Computed values

| formula | symmetry | functional | remark | net magnetization [μB per atom] |
|---|---|---|---|---|
| BaIn2P2 | P21/m | r²SCAN+rVV10 | - | 0.00 |
| BaSrFe2O6 | P4/mmm, tetragonal | DFT-r2SCAN | the magnetic order is undecided | 0.80 |
| LiSrAuGe | P3m1, trigonal | DFT-PBE | - | 0.00 |
| AgMnCl3 | R3c, rhombohedral | DFT-r2SCAN | - | 0.00 |
| monoclinic Pb3(PO4)2 | C2/c, monoclinic | r²SCANh | - | 0.00 |
| CsK4Cl5 | C2/m, monoclinic | r²SCAN+rVV10 | - | 0.00 |
| Pb2TiTcO6 | C2/m | DFT-r2SCAN | - | 0.00 |
| norsethite-type BaFe(CO3)2 | R-3m, rhombohedral | DFT-r2SCAN | the magnetic order is undecided | 0.00 |
| Li2FeBr4 | Cmmm, orthorhombic | r²SCAN+U | - | 0.00 |
| CaGdAlO4 | I4mm, tetragonal | DFT-r2SCAN | - | 0.00 |
| 1T-Nb2CS2 | - | optB86b-vdW | - | 0.00 |
| CoSi2O5 | Cccm, orthorhombic | r²SCAN+U | the magnetic order is undecided | 0.38 |